Compound	System	Theory	Remark	Axial ⁹¹Zr hyperfine coupling b (A∥ = a + 2b) [MHz]
baddeleyite (O₂Zr)	palladium-for-zirconium substitution, charge +2, spin 1, about C1 symmetry, nucleus: Zr with 7 O at 2.03 to 2.33 Å, 2.33 Å from the atom with the most spin	DD-PBE0 on HSE06 geometries	hardly checked against measurements for such a metal; a lower, rearranged state exists; the isotropic part lacks core polarization	-0.43